Computed values

We ran r²SCAN on neutral Ni on the Sc site in C15 ScNi2 (in the nickel-rich limit, using a cell of 24 atoms) and found that its defect formation enthalpy ΔH_f is -0.43 eV.
When neutral Sn on the Ge site (next to 4 Si) in SnGe5Si2 (P3m1) (relative to the pure elements, supercell of 32 atoms) is calculated with PET-OMat-S (machine-learned potential), the defect formation enthalpy ΔH_f is 0.28 eV.
When WMoSe4 (Pmma) is calculated with PBE+D3(BJ), the mean atomic volume is 19.8 Å^3/atom.
When a Ni dopant on a Co site in Be2MnCo (Fm-3m) (1 of 8 replaced) is calculated with GGA-PBEsol, the energy of substitution is -0.29 eV.